Simulation summary

TeSe₃O in #1, biaxially strained by +1% in the (010) plane / r²SCAN / lowest optical-branch frequency at the BZ center (negative for an imaginary mode) 35.21 cm⁻¹
MnPb₄ in #229 / r²SCAN / lowest optical-branch frequency at the BZ center (negative for an imaginary mode) -30.97 cm⁻¹